DFT results

At the r2SCAN+rVV10 level, BN(0001) (P63/mmc)/CuAlS2(101) (I-42d) shows a work of separation W_sep of 0.26 J m⁻², a shortest film–substrate distance of 3.13 Å and an interface dipole Δ of -0.25 eV.

At the r2SCAN+rVV10 level, Zr3Al3C5(0001) (P63/mmc)/AuSn(0001) (P63/mmc) shows a work of separation W_sep of 2.21 J m⁻², a shortest film–substrate distance of 2.39 Å and a V_CPD of -1.19 eV.